When unstrained Pd2Si (P-62m) is measured, the band gap is 0 eV (a metal, no gap). With HISS, we obtain for hexagonal Pd2Si (+2% (10-10) biaxial strain, out-of-plane dimension fixed) a calculated Eg of 0.00 eV.
With WC, we obtain for Hf6CrSn2 (P-62m, hexagonal) a calculated Eg of 0.00 eV.
Calculations on PtNi4 (I4/m, tetragonal) with BLYP yield a calculated Eg of 0.00 eV.
Experiment gives unstrained GeS2 (amorphous, glass) an optical gap of 3.2 eV (approximate). With r²SCAN0, we obtain for GeS2 (P42/nmc, tetragonal) (uniaxial strain ε = +3% along [001]) a calculated Eg of 3.34 eV.
Calculations on Pd2CuIn (P4/mmm) with hybrid DFT (HSE06) yield a calculated Eg of 0.00 eV.
Calculations on Zr2CoPd3Ge3 (Amm2, orthorhombic) with hybrid DFT (HSE06) yield a calculated Eg of 0.00 eV.
In the lab, Al0.5In0.5N (alloy, wurtzite, P63mc) shows an optical gap of 2.56 eV (film, sputtered on sapphire, degenerate n-type 10^20-10^21 cm-3, Burstein-Moss shifted). With DFT (PBEsol), we obtain for InAlN2 (Pmc21) a calculated Eg of 1.34 eV.
Calculations on PtZrSnSe6 (P312, trigonal) (keeping the HfZrSnSe6 lattice) with r²SCAN+rVV10 yield a calculated Eg of 0.68 eV.
Calculations on Mn2IrN (P-6m2, hexagonal) with DFT (PBEsol) yield a calculated Eg of 0.00 eV.
Calculations on PdSi2 (I4/mmm, tetragonal) with DFT (r2SCAN) yield a calculated Eg of 0.00 eV.
With BLYP, we obtain for CaCuBi (P63/mmc, hexagonal) a calculated Eg of 0.00 eV.
Calculations on CClN (I4mm, tetragonal) (P = 6 GPa) with rVV10 yield a calculated Eg of 3.87 eV.
With r²SCAN+D4, we obtain for In2Al4N5As (P3m1, trigonal) a calculated Eg of 0.00 eV.
As measured, unstrained La2Sn2O7 (pyrochlore, Fd-3m) has a band gap of 4.5 eV. With hybrid DFT (HSE06), we obtain for La2Sn2O7 pyrochlore (uniaxial strain ε = -3% along [110]) a calculated Eg of 4.54 eV.
With hybrid DFT (HSE06), we obtain for Cr3Au (Cmmm) (remark: not the ground state; doubtful) a calculated Eg of 0.00 eV.
In experiments on unstrained InSe (γ (InSe-I)), the band gap is 1.27 eV (298 K). Calculations on InSe (C2/m, monoclinic) (uniaxial strain ε = -2% along [100]) with HISS yield a calculated Eg of 2.05 eV.
Calculations on MoRuCo (P63/mmc, hexagonal) (+2.25% strain along [1-100], no Poisson relaxation) with DFT (PBEsol) yield a calculated Eg of 0.00 eV.
Calculations on Mg3SnSe4 (I-42m, tetragonal) with hybrid DFT (HSE06) yield a calculated Eg of 1.66 eV.
With GW (G0W0 from r²SCAN), we obtain for Sr2NiF6 (Cmce) (remark: doubtful) a calculated Eg of 4.29 eV.
Calculations on K3InF6 (I4/m, tetragonal) with hybrid DFT (HSE06) yield a calculated Eg of 7.48 eV.
With hybrid DFT (HSE06), we obtain for Al2Sn2TeSe (P2/m) a calculated Eg of 0.00 eV.
Calculations on CrCo7 (P-6m2, hexagonal) with TM (remark: doubtful) yield a calculated Eg of 0.00 eV.
Calculations on Y3Co7Au2 (R-3m) with DFT (r2SCAN) yield a calculated Eg of 0.00 eV.
Calculations on HfAl3C3Si (R3m) with hybrid DFT (HSE06) yield a calculated Eg of 0.00 eV.